First-principles data

Mn1 O2 Zn1 (R-3m), ion: H, by: interstitial, directions: 1; r2SCAN+U (on a learned potential's structures, which DFT didn't relax again where its forces were small, with any size correction from that potential's own relaxations); interstitial H migration barrier along the lowest-energy path: 0.37 eV
InVO4 (Cmcm), ion: H, by: interstitial, directions: 1; r2SCAN (on a learned potential's structures, which DFT didn't relax again where its forces were small, with any size correction from that potential's own relaxations) (remark: here with no correction for the supercell's size); interstitial H migration barrier along the lowest-energy path: 0.08 eV
spinel zinc indate (Fd-3m), ion: H, by: interstitial, directions: 1; r2SCAN (on a learned potential's structures, which DFT didn't relax again where its forces were small, with any size correction from that potential's own relaxations); interstitial H migration barrier along the lowest-energy path: 0.48 eV
monoclinic InGaO₃, ion: H, by: interstitial, directions: 1; r2SCAN (on a learned potential's structures, which DFT didn't relax again where its forces were small, with any size correction from that potential's own relaxations); interstitial H migration barrier along the lowest-energy path: 0.3 eV
Ba3 Ga3 Ge2 Nb1 O14 (P321), ion: H, by: interstitial, directions: 1; r2SCAN (on a learned potential's structures, which DFT didn't relax again where its forces were small, with any size correction from that potential's own relaxations); interstitial H migration barrier along the lowest-energy path: 0.43 eV
Mo1 O5 Ta1 (C2/m), ion: H, by: interstitial, directions: 1; r2SCAN+U (on a learned potential's structures, which DFT didn't relax again where its forces were small, with any size correction from that potential's own relaxations); interstitial H migration barrier along the lowest-energy path: 0.24 eV
calcium manganite (CaMnO₃) (Pnma), ion: H, by: interstitial, directions: 1; r2SCAN (on a learned potential's structures, which DFT didn't relax again where its forces were small, with any size correction from that potential's own relaxations); interstitial H migration barrier along the lowest-energy path: 0.43 eV
As2 Ca1 O6 (P-31m); r2SCAN (on a learned potential's structures, which DFT didn't relax again where its forces were small, with any size correction from that potential's own relaxations); interstitial H migration barrier along the lowest-energy path: 1.04 eV
Te10 V7 (P-1); r2SCAN+rVV10 (on a learned potential's structures, which DFT didn't relax again where its forces were small, with any size correction from that potential's own relaxations); interstitial H migration barrier along the lowest-energy path: 0.23 eV
calcium magnesium oxide (CaMgO₂) (R-3m), ion: H, by: interstitial, directions: 1; r2SCAN (on a learned potential's structures, which DFT didn't relax again where its forces were small, with any size correction from that potential's own relaxations) (remark: here with no correction for the supercell's size); interstitial H migration barrier along the lowest-energy path: 0.22 eV
VTe2 (C2/m), ion: H, by: interstitial, directions: 1; r2SCAN+rVV10 (on a learned potential's structures, which DFT didn't relax again where its forces were small, with any size correction from that potential's own relaxations); interstitial H migration barrier along the lowest-energy path: 0.12 eV
manganese chromate (MnCrO₄) (Cmcm), ion: H, by: interstitial, directions: 1; r2SCAN+U (on a learned potential's structures, which DFT didn't relax again where its forces were small, with any size correction from that potential's own relaxations) (remark: here with no correction for the supercell's size); interstitial H migration barrier along the lowest-energy path: 0.12 eV